HISS predicts that V_N + Cl near the Al₂O₃/Al₀.₂₅Ga₀.₇₅N(0001) interface (1.5 Å deep in Al₀.₂₅Ga₀.₇₅N, interface 1, Ga-face (0001) Al₀.₂₅Ga₀.₇₅N/Al₂O₃) (remark: one site in one model; the defect moves or rebonds away from this site; not checked against measurements) has a binding energy E_b referenced to an isolated Cl atom, positive for a bound state, with the defect charge unchanged at +2 of 2.39 eV, a binding energy E_b referenced to an isolated Cl atom, positive for a bound state, with the defect charge unchanged at +1 of 0.39 eV and a binding energy relative to an isolated Cl atom with the Fermi level at midgap of Al₀.₂₅Ga₀.₇₅N (positive = bound) of 2.15 eV.
HISS gives a near-interface N vacancy with incorporated Cl in the Si₂N₂O/Si(001) stack (0.2 Å deep in Si, measured from interface 1) (remark: one site in one model; not checked against measurements) a binding energy E_b referenced to an isolated Cl atom, positive for a bound state, with the defect charge unchanged at 0 of 1.89 eV and an energy gained on binding a free chlorine atom when the Fermi level lies at the conduction band minimum of silicon of 1.56 eV.